Within r2SCAN with HSE06's shift, a-Ga–Te (19 at.% Ga and 81 at.% Te) is found to have a calculated Tauc gap of 0.869 eV and an index of refraction (n) for 1550 nm light of 3.905.
a-SiLaOx (Si:La = 74:26) was studied in r2SCAN+U with HSE06's shift (remark: a learned potential made the glass), where its calculated Tauc gap equals 6.687 eV and its index of refraction (n) for 633 nm light equals 1.645.
amorphous silicon lanthanum oxide (La/(Si+La) = 0.13) was studied in r2SCAN+U with HSE06's shift (remark: a learned potential made the glass), where its calculated Tauc gap equals 6.680 eV and its index of refraction (n) for 633 nm light equals 1.550.
Within r2SCAN with HSE06's shift, a-Sb–Te (24 at.% Sb and 76 at.% Te) is found to have a calculated Tauc gap of 0.746 eV.